DFT results

When the initial uptake of bis(cyclopentadienyl)ruthenium with no inhibitor on bare Ru(0001) versus β-Si3N4(0001) with 6.0 Cl and 6.0 NH per nm² (precursor partial pressure 10 Pa) is calculated with transition-state theory on optB88-vdW//r²SCAN+rVV10 (no better than guessing on published processes) (remark: r2SCAN+rVV10 missed its lab check on sticking probabilities; first steps on ideal surfaces, not a film's selectivity; this approach missed its lab check on selectivity; uptake on Ru(0001) may be too high; uptake on chlorinated Si3N4 may be too high), the uptake rate ratio, Ru(0001) versus chlorinated Si3N4 (log10), at 150 °C is 51.8, the uptake rate ratio, Ru(0001) versus chlorinated Si3N4 (log10), at 250 °C is 42.6 and the uptake rate ratio, Ru(0001) versus chlorinated Si3N4 (log10), at 350 °C is 36.3.